Calculated properties

Task: estimate the AM05 result for ordered In₀.₄Ga₀.₂Al₀.₄P (space group Cm) (remark: doubtful: it includes the strain energy of another functional's geometry).
Answer: formation enthalpy -0.36 eV per atom

Task: estimate the DFT-PBE result for Hf2ZrTiO8 (space group C222) (+1% biaxial strain in the (001) plane).
Answer: electron effective mass m* 0.92 mₑ